DFT results

MgLa2CoCu in P4/mmm (lattice parameters set to MgLa2CoAg values) was studied in SCAN, where its magnetic moment per atom equals 0.00 μB per atom.
CsUO3Br in P21/m (+3% strain along the [010] axis, no transverse cell relaxation) was studied in DFT (PBEsol), where its energy relative to the unstrained structure equals 5.699 meV/atom and its applied uniaxial stress (σ > 0 for tension) equals 2.479 GPa.
TiTa2VS8 in P2/m was studied in r2SCAN+D3(BJ), where its heat of formation equals -1.33 eV/atom.
Pd5Ag2Sb in I4/mmm was studied in DFT (PBEsol), where its crystallographic density Dx equals 11.53 g/cm^3, its mean nearest-neighbour distance equals 2.763 angstrom, its a equals 4.077 angstrom, its unit cell dimension c equals 15.08 angstrom and its mean Ag-site bond distance (CN = 12) equals 2.827 angstrom.